{"formula": "Ti", "case": "(10-10) film, about 14 Å thick, with Ta for the outermost Ti", "xc": "PBEsol", "N(E) within ~0.2 eV of EF [states/eV per atom]": 1.238, "highest spin moment of any atom [Bohr magnetons]": 0.009}
{"formula": "Nb", "sg": "Im-3m", "case": "(110) surface, 18.7 Å film", "xc": "PBEsol", "N(E) within ~0.2 eV of EF [states/eV per atom]": 1.421}
{"formula": "L12 Ni3Fe(111) surface", "sg": "Pm-3m, no. 221", "case": "t_film = 4.0 Å", "xc": "PBEsol", "remark": "doubtful", "N(E) within ~0.2 eV of EF [states/eV per atom]": 1.156, "spin polarization near EF [%]": -75.22}
{"formula": "alpha-Zr", "sg": "P63/mmc, no. 194", "xc": "WC", "N(E) within ~0.2 eV of EF [states/eV per atom]": 1.016}